Calculated properties

BrCuI3In in P1, chlorine at the iodine position (site 3 of 3), 1 out of 15 / HSE / a 6.486 Å / b-axis lattice constant 6.607 Å / c lattice constant 7.268 Å / avg. dopant–NN distance (2 neighbors) 2.399 Å / relative change in volume per atom -1.044 %
PScZr2 in Cmcm, selenium at the phosphorus position, 1 out of 6 / r²SCAN / a 3.562 Å / b-axis lattice constant 10.60 Å / c lattice constant 8.580 Å / avg. dopant–NN distance (9 neighbors) 2.849 Å / relative change in volume per atom 0.741 %